DFT results

Calculations on chalcopyrite SnCdAs2 with DFT-PBEsol yield an atomic volume of 28 Å³/atom.
Calculations on In5Ni4 (space group I4/mmm) with DFT (LDA) (remark: doubtful: it includes the strain energy of another functional's geometry) yield an enthalpy of formation of 0.2 eV atom⁻¹.
With rev-vdW-DF2, we obtain for SnSbSe (space group Pnna) (on the lattice of SnAsSe) an electron effective mass m* of 0.19 m_0.
With evGW@r2SCAN, we obtain for Cd4Mg2Se2S3Te (space group Cm) (+3.6% shear strain between [100] and [010]) a calculated minimum direct band gap of 2.438 eV.